Calculated properties

r²SCAN run on In3AlP2Sb2 (space group Amm2) finished: lowest optical phonon frequency at Γ (imaginary shown as negative) = 40.93 cm⁻¹
PET-MAD-S 1.6 (machine-learned potential) run on A15 V3Si (space group Pm-3n), +1% biaxial strain in the (111) plane finished: lowest optical phonon frequency at Γ (imaginary shown as negative) = 168.8 cm⁻¹
WC run on ordered Si0.5Sn0.5 (space group Pmma) (remark: doubtful: the k-mesh, or the interpolation on it, may be too coarse) finished: lowest optical phonon frequency at Γ (imaginary shown as negative) = -30.78 cm⁻¹
PET-OMat-S (machine-learned potential) run on Mn2HgTe3 (manganese mercury telluride) (space group I-4m2) (remark: not the ground state) finished: lowest optical phonon frequency at Γ (imaginary shown as negative) = 29.45 cm⁻¹